Calculations on C8Si7Sn (P3m1, no. 156) with r2SCAN+D3(BJ) yield a CBM effective mass of 0.39 m_0.
Calculations on MgLiP (Pnma) with PBEsol yield a CBM effective mass of 0.31 m_0.